First-principles data

* (010)-oriented Ag1 Au1 K2 S2 surface (space group C2/m), 9.5 Å film: GGA-PBEsol electron affinity χ 2.5 eV
* (11-20)-oriented C1 Mo1 Nb1 Ru1 surface (space group P-6m2), 7.5 Å film: r²SCAN N(E) within ~0.2 eV of E_F 0.670 states/eV per atom
* In1 K2 Na1 Sb2 (space group Cmce), V_{Sb}⁰ (4-fold site), 24-atom cell: r2SCAN+D3(BJ) total magnetization of the cell 1 μ_B, maximum site-projected spin moment 0.114 μ_B
* Mg2 S3 Se1 Zn2 (space group Pm), Se_{S}⁰ (site 1 of 3), 32-atom cell, from the pure elements: GGA-PBEsol defect formation enthalpy ΔH_f 0.3 eV
* Hg2SeTe (space group P-4m2), Sb substituting for Se, 1 in 8: HSE (remark: doubtful: it includes the strain energy of another functional's geometry) substitution energy 1.4 eV
* Zr2PdAl3 (space group P63/mmc): GGA-PBEsol lowest zone-center optical phonon frequency (negative if imaginary) 91.21 cm⁻¹
* Cr1 F1 O4 P1 (space group C2/c), Cl_{O} (site 1 of 2), 1 in 16: GGA-PBEsol N(E) within ~0.4 eV of E_F 0.361 states/eV per atom, spin polarization P close to the Fermi level 100 %, total magnetization of the cell 9 μ_B, maximum site-projected spin moment 1.964 μ_B
* (11-20)-oriented Co1 Cu1 Pt2 surface (space group R3m), 5.3 Å film: r²SCAN N(E) within ~0.2 eV of E_F 0.722 states/eV per atom, spin polarization P close to the Fermi level -42.06 %, maximum site-projected spin moment 2.213 μ_B
* K2HOCl (space group P21/m), (010) surface, 8.3 Å film: SevenNet-0 (machine-learned potential) specific surface energy 0.2 J/m²
* (101)-oriented Cu1 O4 S1 surface (space group P-42c), 11.8 Å film: r²SCAN work function φ 7.9 eV
* (100)-oriented Cd2 Hg1 Mg2 Te5 surface (space group Imm2), 4.6 Å film: GGA-PBEsol electron affinity χ 3.4 eV
* (110)-oriented monoclinic Pt₃Si surface, 9.1 Å film: HSE work function φ 5.4 eV
* (101)-oriented Al4 Ge1 Pt1 surface (space group P4/mmm), 3.4 Å film: r2SCAN+SOC (remark: doubtful: it includes the strain energy of another functional's geometry) specific surface energy 1.0 J/m²
* N1 Ta1 Ti2 Zr1 (space group P4/mmm): HSE theoretical band gap E_g 0.0 eV
* (001)-oriented Ag3 In2 Sn2 surface (space group C2/m), 9.6 Å film: HSE (remark: doubtful: it includes the strain energy of another functional's geometry) specific surface energy 0.4 J/m²
* Hf1 Pt1 S8 Sn2 (space group P3m1): HSE theoretical largest E_g near the Fermi energy 1.562 eV, theoretical highest occupied to lowest unoccupied eigenvalue gap 1.562 eV
* Hg1 Te3 Zn2 (space group I-4m2): Stillinger-Weber (force field) K_0 48 GPa
* (110)-oriented Co2 Cu1 Pt2 surface (space group Imm2), 6.4 Å film: HISS (remark: doubtful: the run may have ended in a false, metastable or unconverged electronic or spin state) net spin moment 1.0 Bohr magnetons per atom
* (100)-oriented Br4 Fr5 I1 surface (space group Immm), 7.9 Å film: GGA-PBEsol electron affinity χ 1.9 eV
* (10-10)-oriented Ru1 Sb2 Y6 surface (space group P-62m), 14.1 Å film: WC work function φ 2.4 eV
* Cu1 Fe1 O1 (space group P4/nmm), sheet, 2 layers: optB86b-vdW (remark: not the ground state) N(E) within ~0.2 eV of E_F 0.750 states/eV per atom, spin polarization P close to the Fermi level -51.32 %, maximum site-projected spin moment 3.052 μ_B
* Bi2 Ca1 Mg1 Rb2 (space group P-4m2), Ca_{Mg}⁰, 24-atom cell, from the pure elements: r²SCAN defect formation enthalpy ΔH_f -0.7 eV
* Mo2 O8 Zr1 (space group P-3m1), Zn_{Mo}, 25% Zn: HSE06+D3(BJ) theoretical largest E_g near the Fermi energy 1.159 eV, theoretical highest occupied to lowest unoccupied eigenvalue gap 0.000 eV, total magnetization of the cell 4 μ_B, maximum site-projected spin moment 1.527 μ_B
* Al2 Au4 Sr3 (space group C2/m), Cu_{Au} (3-fold site), 1 in 12: HSE substitution energy 1.2 eV
* Ag2 Ge3 Hg1 Yb3 (space group Amm2): DFT-LDA mean atomic volume 19 A^3/atom
* Ag6 Au3 In2, (001) film, about 10 Å thick (on the ordered crystal's own axes), with Bi for the outermost Ag: LDA (VWN) (remark: doubtful) N(E) within ~0.2 eV of E_F 0.298 states/eV per atom
* In1 Ta3 (space group Pm-3n), Ta_{In}⁰, 32-atom cell: r²SCAN average outward displacement of the defect's nearest neighbors -0.043 Å, largest atomic shift in the host crystal 0.045 Å
* In1 Se4 Sn3 (space group P4/mmm): r²SCAN a 4.223 Å, lattice parameter c 12.03 Å
* Ir1 Mg1 Rh1 Ti1 (space group F-43m): r2SCAN-L N(E) within ~0.4 eV of E_F 0.261 states/eV per atom
* FeCo3Ni2 (space group P3m1), (11-20) surface, 6.1 Å film: GGA-PBEsol net spin moment 1.5 Bohr magnetons per atom
* Ca1 La2 Se4 (space group P2/m), V_{Se}⁰ (5-fold site), 28-atom cell: r²SCAN average outward displacement of the defect's nearest neighbors 0.093 Å, largest atomic shift in the host crystal 0.178 Å
* Al5 Nb1 Rh4 (space group P4/mmm): r²SCAN a 2.959 Å, lattice parameter c 15.87 Å